compound & symmetry & system & experiment & method & remark & result \\
\hline
Ga2S2Se & Imm2, No. 44 & biaxial ε_∥ = +2.4%, (100) plane & - & GW (G0W0 from PBE) & - & calculated E_g 1.54 eV \\
wurtzite CdSe & P63mc & +2.4% biaxial strain in the (0001) plane & - & DFT (PBE) & without LO-TO splitting & top zone-centre optical mode 171 cm^-1 \\
InB2AlP4 & Amm2 & +2% uniaxial strain along [001], other dimensions held & - & AM05 & - & calculated E_g 0.27 eV \\
YSc2In2N5 & R3m, No. 160 & +1.5% [11-20] uniaxial strain & - & DFT (PBE) & - & hole effective mass (harmonic mean over directions) 0.418 mₑ \\
ScInAl2N4 & Pm, No. 6 & biaxial ε_∥ = +0.5%, (100) plane & - & GW (G0W0 from PBE) & - & calculated minimum vertical band gap 3.298 eV \\
SrPbTi2O6 & P4/mmm, No. 123 & constrained to the SrPbSn2O6 lattice & - & optB88-vdW & doubtful & effective mass of electrons 0.69 mₑ \\
NaSb & P4/mmm, No. 123 & biaxial ε_∥ = -1%, (001) plane & - & WC & - & electronic density of states near the Fermi level (within about 0.2 eV) 0.290 states/eV per atom; ⟨v_F⟩ 11.96 10⁵ m/s \\
InP2N3 & Cm & - & - & PET-OMAD-S (machine-learned potential) & - & V/N 14.4 Å3/atom \\
Na4Co4PAs3 & Pmm2, No. 25 & - & - & DFT (PBEsol) & - & crystallographic density D_x 4.834 g/cm^3; mean nearest-neighbor separation 2.466 Å; lattice parameter a 3.747 Å; unit cell dimension b 7.507 Å; c-axis lattice parameter 7.126 Å; average Co-site bond length (8 nearest neighbors) 2.471 Å \\
Hg3S2Te & P3m1, No. 156 & - & - & Stillinger-Weber (force field) & - & second-order elastic constant C44 17.67 GPa; isotropic Poisson ratio (VRH) 0.357; longitudinal sound speed in the polycrystalline material 3.154 km/s; transverse elastic wave velocity in the polycrystal 1.485 km/s; θ_D from elastic constants 164.7 K \\
B6N5As & R32 & - & - & DFT-LDA & - & hole effective mass (harmonic mean over directions) 0.410 mₑ \\
wurtzite GaN & P6_3mc, No. 186 & -1.5% [0001] uniaxial strain & unstrained GaN (P63mc): band gap = 3.42 eV (direct) & HSE06@PBE & - & calculated E_g 3.25 eV \\